Calculated properties

DFT (PBEsol) gives niobium(II) sulfide (P-6m2, hexagonal) an electronic density of states near the Fermi level (within about 0.4 eV) of 0.578 states/eV per atom.
DFT (PBE) gives a Mn-on-Ru substitution (MnRu) in LaRu2Al2B (P4/mmm, tetragonal) (1-in-8 replacement) an electronic density of states near the Fermi level (within about 0.4 eV) of 0.474 states/eV per atom, a spin polarization P close to the Fermi level of -9.89 %, a M_tot per cell of 0.647 Bohr magnetons and a maximum site-projected spin moment of 0.841 Bohr magnetons.
DFT-LDA gives MgAg2 (Cmcm, orthorhombic) an electronic density of states near the Fermi level (within about 0.4 eV) of 0.316 states/eV per atom.
DFT (PBEsol) gives a Ni-on-Co substitution (NiCo) in FeCo2Pt (C2/m, monoclinic) (12.5% Ni doping) an electronic density of states near the Fermi level (within about 0.4 eV) of 1.032 states/eV per atom, a spin polarization P close to the Fermi level of -47.25 %, a M_tot per cell of 23.99 Bohr magnetons and a maximum site-projected spin moment of 2.547 Bohr magnetons.
DFT (PBE) gives a neutral Nb vacancy (VNb) in ScNbSi4 (I4/mmm, tetragonal) (periodic cell with 24 atoms) an electronic density of states near the Fermi level (within about 0.4 eV) of 0.476 states/eV per atom.
DFT (PBE) predicts that a neutral Al vacancy (VAl) in RhAl2 (P4/mmm, tetragonal) (periodic cell with 24 atoms) has an electronic density of states near the Fermi level (within about 0.4 eV) of 0.369 states/eV per atom.
LAK gives C14 YOs2 (P6_3/mmc, hexagonal) an electronic density of states near the Fermi level (within about 0.4 eV) of 0.843 states/eV per atom.
DFT-LDA predicts that a Sb-on-Mo substitution (SbMo) in Mo2CrN3 (P-6m2, hexagonal) (25% Sb doping) has an electronic density of states near the Fermi level (within about 0.4 eV) of 0.506 states/eV per atom.
DFT (PBEsol) predicts that Na2MnCoAs2 (P-4m2) has an electronic density of states near the Fermi level (within about 0.4 eV) of 0.577 states/eV per atom and a spin polarization P close to the Fermi level of 0.93 %.
DFT-LDA predicts that hexagonal titanium diboride has an electronic density of states near the Fermi level (within about 0.4 eV) of 0.130 states/eV per atom.
PBE+D3(BJ) predicts that ZrNbMo4S12 (Cm) has an electronic density of states near the Fermi level (within about 0.4 eV) of 0.422 states/eV per atom and a ΔH_mix relative to NbMo2S6 (Cm) and ZrMo2S6 (Cm) of 2.543 meV atom⁻¹.
DFT (PBEsol) gives ZrOsP (P-62m, hexagonal) an electronic density of states near the Fermi level (within about 0.4 eV) of 0.469 states/eV per atom.